DFT results

According to transition-state theory on optB88-vdW//r²SCAN+rVV10, Hf(NO3)4 adsorbed on a full inhibitor layer of acetic acid (bound by AcOH → C2H3O2* + ½ H2; 6.7 per nm²), less one molecule per cell, on bare Cu(111) (1.48 nm² cell) (remark: not checked against measurements; with estimated vibrations) has an activation energy for molecular desorption from the Arrhenius equation at 250 °C of 0.84 eV, a log10 of the first-order rate constant for molecular desorption in s⁻¹ at 150 °C of 7.6, a log10 of the first-order rate constant for molecular desorption in s⁻¹ at 250 °C of 9.6 and a log10 of the first-order rate constant for molecular desorption in s⁻¹ at 350 °C of 10.9.

At the r²SCAN+rVV10//rev-vdW-DF2 level, Ti(CH3)Cp adsorbed on Si-terminated C54-TiSi2(111) (remark: the same calculation in rev-vdW-DF2 missed its lab check) shows a formation energy, ΔE_form, using solid Ti, CH4 gas and H2 gas as references of 5.16 eV.